formula, symmetry, system, method, remark, result
the gas-phase dissociative ionization e⁻ + YO(OH) → YO + OH⁺ + 2 e⁻, -, -, CCSD(T)//ωB97X-D3(BJ), not checked against measurements, reaction threshold energy from thermochemistry at 0 K 17.48 eV
bare amorphous HfO2, -, "MoO2Cl2 adsorbed, 1.19 nm² cell, gas at 10 Pa", transition-state theory on rev-vdW-DF2//r2SCAN+rVV10, this method missed its lab check on desorption; one patch of a glass that a learned potential made, "log10(θ) at adsorption-desorption equilibrium for the intact molecule, 250 °C, reactions ignored 0.0"
4H polytype of SiC (P6₃mc) with aluminum substituted for 2.78% of its silicon atoms (1.3×10²¹ dopants per cm³), -, "periodic supercell, dopant charge state q = 0, h site next to 4 C, undoped r2SCAN cell parameters, site point group 3m, SOC not included", LAK on r2SCAN geometries, "the same calculation in HSE06 missed its lab check; another form is close in energy, and other methods may prefer it", "optical m* (undoped host, RBA, same hole density p) 1.06 mₑ; unscreened plasma frequency ħω_p (rigid-band model of the undoped host, same hole density) 1.32 eV"
titanium cluster (n = 5) on a bare TiC(100) substrate, -, "lowest-energy structure found, unreacted with the surface", RPBE, the same calculation in r2SCAN+rVV10 missed its lab check; rests on an intact structure that is metastable against reacting with the surface; the program warned about an electronic state, "island binding energy per atom with respect to well-separated adatoms (> 0 if bound) 0.52 eV; single-atom removal energy, referenced to an isolated adatom on the surface 0.68 eV; formation energy per atom with respect to bulk metal 0.72 eV; average binding energy per atom of the supported cluster, free-atom reference (positive = bound) 4.09 eV; energy required to break up into separate 3- and 2-atom clusters on the surface 0.80 eV"
gas-phase ion-pair formation e⁻ + YH(NHMe)2 → YH(NHMe)⁻ + NHMe⁺ (rearranged) + e⁻, -, -, PBE0-D3(BJ)//ωB97X-D3(BJ), not checked against measurements, reaction threshold energy from thermochemistry at 0 K 9.16 eV
zinc-blende GaAs, #216, "aluminum in an interstitial position, q = +3, defect density 1×10²⁰ cm⁻³, without phonon-carrier scattering", r2SCAN + T-matrix and Boltzmann transport, this method missed its lab check on dopants that give free carriers; the defect's scattering is probably a little low, lattice thermal conductivity at 300 K with defect scattering from force-constant changes only (defect mass neglected) 26.9 W/m-K
rutile SnO₂, -, "magnesium on the tin site, q = -2, defect density 1×10²⁰ cm⁻³, without phonon-carrier scattering", PBEsol (partly with r2SCAN force constants) + T-matrix and Boltzmann transport, the same calculation in r2SCAN missed its lab check on dopants that give free carriers; the defect's scattering is probably a little low, mean phonon-defect scattering rate τ⁻¹ at a frequency of 1.5 THz 1.0 ns⁻¹; mean phonon-defect scattering rate τ⁻¹ at a frequency of 2 THz 3.3 ns⁻¹; mean phonon-defect scattering rate τ⁻¹ at a frequency of 3 THz 33 ns⁻¹; mean phonon-defect scattering rate τ⁻¹ at a frequency of 4 THz 47 ns⁻¹; mean phonon-defect scattering rate τ⁻¹ at a frequency of 6 THz 71 ns⁻¹; mean phonon-defect scattering rate τ⁻¹ at a frequency of 8 THz 84 ns⁻¹
Br⁻ production by DEA to gas-phase RuOBr₄ with RuOBr₃ as the neutral fragment, -, -, r2SCAN-D4//ωB97X-D3(BJ), not checked against measurements, reaction threshold energy from thermochemistry at 0 K -2.03 eV
"a single Cu adatom at a B step (with a triangular microfacet), with Sb in every second site of its edge, of Cu(111)", -, -, r2SCAN+rVV10, "this method missed its lab check on metal adatoms; the added element's arrangement is assumed; one such structure, met by chance", adsorption energy relative to the gas-phase atom after incorporation into or restructuring of the surface -3.859 eV
β-NiAl, -, iron on the aluminum site, RPBE, not checked against measurements, "elastic dipole P, with Pij = P δij (positive for expansion of the host) -0.7 eV"
an intermediate of the gas-phase addition MoO2Cl2 + HCHO → Mo(HCOO)(OH)Cl2, -, "singlet, whose only reacting bonds are the old H-C and the new C-O", ωB97X-D3(BJ), -, scissile H–C bond distance 1.10 Å; Mayer bond order of the H–C bond broken in the reaction 0.93; H–O separation for the bond created by the reaction 3.80 Å; Mayer bond order of the H–O bond formed in the reaction 0.00; C–O separation for the bond created by the reaction 1.42 Å; Mayer bond order of the C–O bond formed in the reaction 0.86
W, #229, Ga substituting for W at the unstable stacking fault for 1/2[11-1] slip on (112), PBEsol on r2SCAN geometries, not checked against measurements, "E_seg at the site nearest the fault plane, negative for binding -0.947 eV"
bare Ru(0001), -, "band of the up-and-down vibration of H bonded to three Ru (one mode per cell) at the reacting site after the step EtSH → SEt* + H* (EtSH dissociates at a bond to H), 1.0 nm² cell", r2SCAN+rVV10, not checked against measurements; the product may have lower forms, IR intensity per cell with the field normal to the surface 0.0 km/mol
isolated neutral Li–Y atom pair, -, "most stable electronic state found, E = 0 for the dissociated atoms", scalar-relativistic PBE0, not checked against measurements, pair interaction energy at an interatomic distance of 0.8 Å 72.80 eV; pair interaction energy at an interatomic distance of 0.9 Å 48.73 eV; pair interaction energy at an interatomic distance of 1 Å 32.69 eV; pair interaction energy at an interatomic distance of 1.1 Å 21.88 eV; pair interaction energy at an interatomic distance of 1.2 Å 14.66 eV; pair interaction energy at an interatomic distance of 1.3 Å 9.889 eV
CH₃C(CH₂)OH on the mixed cobalt/silicon-terminated CoSi₂ (110) surface, -, -, rev-vdW-DF2, this method missed its lab check on binding energies, harmonic free energy of adsorption at 10 Pa and 200 °C 0.12 eV; harmonic free energy of adsorption at 10 Pa and 300 °C 0.41 eV; harmonic free energy of adsorption at 10 Pa and 400 °C 0.69 eV
"TiCl₄/ZrN(100), clean surface", -, "intact molecule, surface coverage 0.73 nm^-2", vdW-DF2, the same calculation in r2SCAN+rVV10 missed its lab check, adsorption energy (negative if bound) -4.76 eV
gamma-ZrH, -, r2SCAN-relaxed structure, r2SCAN + spin-orbit coupling, -, "specific Sharvin conductance, (001) plane 0.716 ×10¹⁵ S/m²; specific Sharvin conductance, (100) plane 0.400 ×10¹⁵ S/m²; specific Sharvin conductance, (110) plane 0.402 ×10¹⁵ S/m²; specific Sharvin conductance, (101) plane 0.541 ×10¹⁵ S/m²; specific Sharvin conductance, (111) plane 0.497 ×10¹⁵ S/m²"
β-Si₃N₄(0001) with NH₂ and NH coverages of 6.0 and 6.0 nm⁻², -, "band of the Si-N stretch of NH2 bonded to Hf and Si (mixed with the motion of the slab's own bonds; 4 modes per cell) at the reacting site after the step N-H* + Hf(OMe)4 → N-Hf(OMe)3* + MeOH, cell area 1.5 nm²", PBEsol, "not checked against measurements; the product may have lower forms; rough, from few k-points", IR intensity per cell summed over both in-plane directions 510 km/mol
4H-SiC(0001) with each outermost Si atom capped by a single OH, -, "MoO2Cl2 adsorbed, 0.98 nm² supercell", optB88-vdW//r2SCAN+rVV10, not checked against measurements; on the hexagonally stacked one of this polytype's two terraces, E_ads of the molecule (negative = bound) -0.48 eV
HF adsorbed on α-cristobalite SiO2(101) with 4.9 Si-H per nm², -, "coverage 0.61 per nm², intact", r2SCAN+rVV10, -, shortest donor-H-to-acceptor distance in F-H···O hydrogen bonds from the adsorbate 1.82 Å; largest F-H bond length change upon adsorption 0.015 Å
gas-phase reaction BEt3 → BHEt2 + C2H4, -, -, ωB97M-V, -, magnitude of the imaginary vibrational frequency at the first-order saddle point 277 cm^-1; C-H distance of the breaking bond at the TS 1.842 Å; B-C distance of the breaking bond at the TS 1.832 Å; forming B-H bond length in the transition state 1.236 Å
a free-standing (101) film of 2 cation layers cut from tetragonal (P42/nmc) ZrO2, -, "indexed on a 3.6 × 3.6 × 5.2 Å cell, in-plane lattice relaxed, with areas as cut, bare", r2SCAN+rVV10, "not checked against measurements; the film left that phase as it relaxed, and what it became depends on the search", lower principal in-plane strain from the bulk's lattice (positive if tensile) -6.55 %; higher principal in-plane strain from the bulk's lattice (positive if tensile) -5.12 %; energy gained by relaxing the in-plane lattice 245.4 meV per cation
oxygen vacancy (V_O) close to the interface between amorphous SiO₂ and amorphous InGaZnO₄ (model 2), -, "5.4 Å into the amorphous SiO2 from interface 1, total charge 0, reaction: Si-Si + a free H atom → Si• + H-Si, or a bridge of H", LC-ωPBE, "one path at one site in one model; the start was held apart, and is no minimum; not checked against measurements", ΔE_rxn -1.05 eV
scission of surface-bound CHNH into surface-bound CH and NH on Ni(111), -, -, rev-vdW-DF2, -, "length of the breaking C-N bond in the transition state 1.82 Å; absolute value of the transition-state imaginary frequency, frozen slab 559 cm^-1; net adsorbate charge at the transition state from Bader analysis -0.79 e; ZPE correction to the forward barrier -0.07 eV"
wurtzite AlN with La on 8.33% of the cation sites, -, "stress-free, one quasi-random Al44La4N48 cell", r2SCAN, -, √(C33^D/ρ) 9.77 km/s
abstraction RuF₅(g) + SiCl₃(g) → RuF₄(g) + SiCl₃F(g), -, -, PW6B95-D3(BJ)//ωB97X-D3(BJ), the same calculation in ωB97M-V missed its lab check on transition metals' reaction enthalpies, enthalpy of reaction at 298 K -382.3 kJ/mol
MoPt₂Si₃, #26, "r²SCAN meta-GGA geometry, axes labelled b, c, a from longest to shortest", r2SCAN, -, ⟨vF⟩ 6.61 ×10⁵ m/s
reaction [Pb(NH₂OH)(H₂O)₅]²⁺ + NH₂OH ⇌ [Pb(NH₂OH)₂(H₂O)₃]²⁺ + 2 H₂O in aqueous solution, -, "ligand, in any protonation state: hydroxylamine", r2SCAN-D4/SMD//B3LYP-D4 with no outer waters, the same calculation in ωB97M-V/SMD missed its lab check; the method's mean absolute error on like measurements is 8.8 log units, base-10 logarithm of the binding constant K at 25 °C 3.4
gas-phase reaction ZnCl(OEt) → ZnHCl + MeCHO, -, -, transition-state theory on ωB97M(2)//PBE0-D3(BJ), not checked against measurements, log10 of the high-pressure-limit rate constant in s⁻¹ at 200 °C -3.4; log10 of the high-pressure-limit rate constant in s⁻¹ at 300 °C -0.5; log10 of the high-pressure-limit rate constant in s⁻¹ at 400 °C 1.6
RuAl, #221, "boron diffusing interstitially, p(B₂H₆) = p(H₂) = 1 bar, assuming a dilute solution and no compound formation", PBEsol + harmonic transition-state theory on rescaled r2SCAN geometries and vibrations, not checked against measurements, log10 permeability in atoms/(m·s) at 100 °C -0.8
5-layer stack of WSe2 in AbA BcB CaC AcA CaC stacking, -, "atomic planes listed from the bottom, A/B/C for anions and a/b/c for cations", r2SCAN+rVV10, -, a (fixed at the monolayer value) 3.303 Å
Al, Fm-3m, "randomly placed interstitial B atoms, 12.0 per 100 lattice sites", PBEsol, -, typical dNN(B–B) 3.21 Å; typical nearest-neighbor distance from B to Al 2.10 Å; typical dNN(Al–Al) 2.75 Å